Simulation summary

## the reaction Ir(CH2CHCH2)* → Ir(CH2CHCH)* + H* on Si-terminated IrSi(011) (axes b < a < c) precovered with 15.3 Si per nm², 1.57 nm² cell
harmonic transition-state theory on RPBE//rev-vdW-DF2 results
remark: the surface itself rearranges; the layer is metastable
log10 of the reverse rate constant in s⁻¹ at 300 °C, per site at unit coverages: -5.2

## a free-standing (110) film of 8 cation layers cut from tetragonal (P42/nmc) HfO2, indexed on a 3.6 × 3.6 × 5.2 Å cell, bare
r2SCAN+rVV10 results
remark: not checked against measurements; it may have no barrier to the lower form; only metastable; the k-mesh can miss a band edge
electron affinity χ referenced to the bulk CBM on the side with the higher vacuum level: 3.03 eV
bulk-referenced electron affinity (lower-vacuum-level side): 2.96 eV